| Formula | System | Functional | Remark | N 1s BE (vs. E_vac of the adsorbate-free surface, one-point calibration to experiment) [eV] |
|---|---|---|---|---|
| bare non-crystalline InGaZnO₄ | N atom (bonded to 3 C and In) of intact adsorbed (3-dimethylaminopropyl)dimethylindium, coverage 0.86 per nm² | HSE06 ΔSCF on r²SCAN+rVV10 geometries | its lab check passed, but had no case like this; one small patch, and a learned potential made the glass; partly dissociated, with a bond stretched by over 18%; at best metastable, as a reacted form is lower | 406.77 |